Formula  Case  Functional  Remark  Energy difference between the Ti interstitial or interstitialcy and the most stable state of Ti there [eV]
Ti diffusion along the coincidence interface of Ru(0001) with O-terminated α-quartz SiO2(0001)  13:4 coincidence cell, rotation angle 13.9°, SiO2 strained by -0.9% and -0.9%  DFT-PBEsol  the same calculation in r2SCAN missed its lab check; an idealized interface; may depend on the cell's width; metastable, as the host can rebuild around the defect  0.00